Calculated properties

Compound & System & Functional & Remark & ²H nuclear quadrupole coupling constant C_Q (mean absolute value, 25 sites) [MHz] & Minimum magnitude of the ²H quadrupolar coupling constant C_Q over 25 sites [MHz] & Upper end of the range of ²H C_Q magnitudes at 25 sites [MHz] & ²H C_Q magnitude std. dev. (1σ, 25 sites) [MHz] & Absolute ²H quadrupole coupling constant C_Q, averaged over the 8 sites where the attached O is coordinated by 2 In and 1 Zn [MHz] & ²H quadrupole coupling constant magnitude C_Q averaged over the 7 sites where the parent O is coordinated by 3 In [MHz] \\
\hline
non-crystalline In–Ga–Zn oxide with [In]:[Ga]:[Zn] = 5:1:3 & hydroxyl's H at interstitial H (charge +1) & LAK on r2SCAN geometries & such values missed their lab check, which had only other elements; a learned potential made the glass; some sites aren't minima in HSE06; some sites include a lasting rearrangement of the glass & 0.218 & 0.106 & 0.302 & 0.049 & 0.240 & 0.202 \\